Simulation summary

## PbFAt (space group P4/nmm)
MGGAC results
average electron effective mass: 0.36 m_e

## LiHfZrN3 (space group C2/m)
PBEsol results
remark: doubtful: it relaxed to a cell whose proportions differ from the given one's by over 8%
average electron effective mass: 0.62 m_e